Crystal, System, Method, Remark, Ground-state q_Bader(Al) [e], Al Bader charge variation ΔQ with respect to the perfect lattice [e]
α-Al2O3, "complex formed by the hydrogen interstitial and a vacancy on the oxygen sublattice, charge +1, atom: Al with 5 O at 1.84 to 1.95 Å and 1 H at 1.91 Å, 1.9 Å from the defect", r2SCAN meta-GGA, the H fills the vacancy, 2.49, -0.02